Simulation summary

When one N atom replacing one O atom in a-InGaZnO<sub>4</sub> at a reduced density of 5.24 g/cm³ (on a fourfold-coordinated O site with Ga (1.86, 1.90 Å) and Zn (2.03, 2.27 Å) neighbors in the defect-free host) is calculated with DD-PBE0 (remark: a learned potential made the glass; not checked against measurements, and a related check on crystals missed; a single hole may be bound too weakly; one site in one model), the E<sub>c</sub> − ε(0/−1) is 1.84 eV and the ε(0/−1) − E<sub>v</sub> is 1.88 eV.
We ran r2SCAN on O_i in a-In-Ga-Zn-O (In:Ga:Zn = 5:1:3) (at a site where it rests at charge 0 as a peroxide ion, with O bonded to In at 2.17 Å, In at 2.21 Å, and O bonded to Zn at 2.00 Å, Zn at 2.07 Å, Zn at 2.19 Å) (remark: a learned potential made the glass; not checked against measurements, and a related check on crystals missed; a single hole may be bound too weakly; one site in one model) and found that its E<sub>c</sub> − ε(0/−1) is 0.89 eV, its E<sub>c</sub> − ε(−1/−2) is 0.69 eV, its ε(0/−1) − E<sub>v</sub> is 0.20 eV and its ε(−1/−2) − E<sub>v</sub> is 0.39 eV.
When interstitial O in amorphous In-Ga-Zn oxide (In:Ga:Zn = 4:2:3) (at a site where it rests at charge 0 as a peroxide ion, with O bonded to In at 2.11 Å, In at 2.29 Å, and O bonded to In at 2.17 Å, In at 2.21 Å) is calculated with HSE06 (remark: a learned potential made the glass; not checked against measurements, and a related check on crystals missed; a single hole may be bound too weakly; one site in one model), the E<sub>c</sub> − ε(0/−1) is 0.29 eV, the E<sub>c</sub> − ε(−1/−2) is 0.81 eV, the ε(0/−1) − E<sub>v</sub> is 1.91 eV and the ε(−1/−2) − E<sub>v</sub> is 1.39 eV.
We ran HISS on substitutional N at the O site in a-InGaZnO with In:Ga:Zn = 2:1:1 (oxygen site, original nearest neighbors: Ga 1.87 Å, In 2.10 Å, In 2.25 Å) (remark: a learned potential made the glass; not checked against measurements, and a related check on crystals missed; one site in one model) and found that its E<sub>c</sub> − ε(+1/−1) is 0.96 eV and its ε(+1/−1) − E<sub>v</sub> is 2.31 eV.